rev-vdW-DF2 gives *C2H2 → *CHC + *H over Mo(110) (remark: this method missed its lab check) an Ea from the adsorbed reactant of 1.07 eV and a transition-state energy referenced to the vapour-phase reactant of -3.06 eV. rev-vdW-DF2 gives *SiOH → *OH + *Si over Ru(0001) (remark: this method missed its lab check) an Ea from the adsorbed reactant of 1.35 eV.